Calculated properties

According to DFT (r2SCAN), the (213̄0) face of ScZrTc₄ [P6₃mc] has a workfunction of 3.9 eV.

At the DFT (r2SCAN) level, stannite Cu₂HgSiTe₄ (temperature: 300) shows a phonon thermal conductivity along the c axis at 300 K from r2SCAN Boltzmann transport calculations of 2.06 W/(m·K).

According to DFT (r2SCAN), La₆MgIn [Fm3̄m] has a ΔE_f of -0.2 eV per atom.

As measured, Zr3N4 (I-43d) has a band gap of 1.6 eV (cubic (c-Zr3N4)). According to G0W0 with spin-orbit coupling, c-zirconium(IV) nitride has a theoretical E_gap of 1.4 eV.